r²SCAN run on RhIr2 in P-3m1 finished: plasma frequency = 9.46 eV, rms Fermi velocity = 7.29 ×10⁵ m/s, resistivity times mean free path = 4.18 ×10⁻¹⁶ Ω m², lowest plasma frequency = 8.78 eV, highest plasma frequency = 9.79 eV, resistivity times mean free path along best axis = 3.83 ×10⁻¹⁶ Ω m²
r²SCAN+rVV10 run on C2H5N4O3PZn in P21/c finished: electrons per atom (filled shells, O 2p) = 5.1, band centre from the valence band top (filled shells, O 2p) = -2.97 eV, electrons per atom (filled shells, N 2p) = 4.0, band centre from the valence band top (filled shells, N 2p) = -4.19 eV, electrons per atom (filled shells, H 1s) = 0.6, band centre from the valence band top (filled shells, H 1s) = -6.39 eV
r²SCAN+rVV10 run on InBr in Cmcm finished: energy above hull = 0.0 meV/atom, cohesive energy = 2.81 eV/atom, density = 5.20 g/cm³ [measured: density = 4.96 g/cm³ (orthorhombic, 298 K)]
r²SCAN run on Ba6ON2F3 in C2/m finished: permittivity at 633 nm (ε1) = 3.5, permittivity at 633 nm (ε2) = 0.78
HSE06 run on Ca3SnTe4 in P4/mmm finished: theoretical band gap = 0.97 eV
r²SCAN run on Mg2Hf4Zr in Cmmm finished: quadrupole coupling size (Zr) = 14.7 MHz, highest NQR line (Zr) = 4.38 MHz
r²SCAN run on Ti2MoRh in P4/mmm finished: nearest neighbours (Ti–Mo) = 2.69 Å, nearest neighbours (Ti–Rh) = 2.71 Å
r²SCAN run on Zr2Zn3Sn in Fmmm finished: mean Bader basin volume (Zr) = 16.3 Å³, mean Bader basin volume (Zn) = 17.2 Å³, mean Bader basin volume (Sn) = 25.2 Å³
r²SCAN+rVV10 run on KNaAg2I4 in I222 finished: electron density of states mass = 0.59 m_e, effective density of conduction states at 300 K = 1.1e+19 per cm³, distance to the next conduction band = 1.48 eV, hole mass = 0.56 m_e, hole density of states mass = 0.59 m_e, effective density of valence states at 300 K = 1.1e+19 per cm³
r²SCAN run on Sr3Mg2Au3In in Amm2 finished: colour CIELAB (L*) = 82, colour CIELAB (a*) = 1, colour CIELAB (b*) = 4, colour CIELAB (C*) = 4
r²SCAN run on ScHf2NiCu2Al3 in Amm2 finished: volume = 16.0 Å³ per atom
r²SCAN run on Y3MgRh3Zn2 in Amm2 finished: bulk modulus = 100 GPa
r²SCAN run on Sr3Al2Ge2 in C2/m finished: quadrupole coupling size (Ge) = 59.2 MHz, highest NQR line (Ge) = 9.85 MHz
HSE06 run on Li2GeAs2 in P21/c finished: theoretical least direct gap = 1.32 eV, theoretical band gap with spin-orbit coupling = 1.25 eV
r²SCAN run on CsCl-type SmCd in Pm-3m finished: states at the Fermi level = 0.95 per eV per atom
r²SCAN run on Mg5Rh6Te in Cmmm finished: interband ε2 (0.5 eV) = 38, interband ε2 (0.75 eV) = 31, interband ε2 (1 eV) = 34, interband ε2 (1.25 eV) = 24, interband ε2 (1.5 eV) = 23, interband ε2 (2 eV) = 19